Computed values

1. KNaZnCdBiSb in P3m1: LDA formation energy -0.28 eV/atom
2. Sc4NiPt2Cu in R-3m: PET-OMat-S (machine-learned potential) formation energy -0.84 eV/atom
3. Ge2Pb3ZnO6 in P4mm: HSE (remark: doubtful: it includes the strain energy of another functional's geometry) formation energy -0.97 eV/atom
4. MnFe2CoNi in P4mm: r²SCAN (remark: doubtful: it includes the strain energy of another functional's geometry) formation energy 0.12 eV/atom
5. NpCuPO in P4/nmm: rMS-RPBEl (remark: doubtful: it includes the strain energy of another functional's geometry) formation energy -1.31 eV/atom
6. TiRu6Ge6 in P6/mmm: r2SCAN+rVV10 (remark: doubtful: it includes the strain energy of another functional's geometry) formation energy -0.15 eV/atom
7. LiTiRhSn in F-43m: MACE-MPA-0 (machine-learned potential) formation energy -0.66 eV/atom
8. VMo2Se4Te2 in P3m1: rev-vdW-DF2 formation energy -0.52 eV/atom
9. Co3Cu3Sn2 in Pm: BEEF-vdW (remark: doubtful: it includes the strain energy of another functional's geometry) formation energy 0.12 eV/atom
10. HfFeNiSi2 in I-4m2: HSE formation energy -0.49 eV/atom
11. Ir5Si3 in Cmmm: PET-OMat-S (machine-learned potential) formation energy -0.39 eV/atom
12. SrGe4Se4S in Immm: r²SCAN formation energy -0.54 eV/atom
13. RuGe in P63/mmc, started as wurtzite: RPA@r2SCAN formation energy 0.35 eV/atom
14. CoGa2SSe3 in P1: GGA-PBEsol (remark: not the ground state) formation energy -0.42 eV/atom
15. In8NAs7 in R3: optPBE-vdW formation energy -0.05 eV/atom
16. AgCu4Mg3Zn in Fmm2: optB86b-vdW (remark: doubtful: it includes the strain energy of another functional's geometry) formation energy -0.05 eV/atom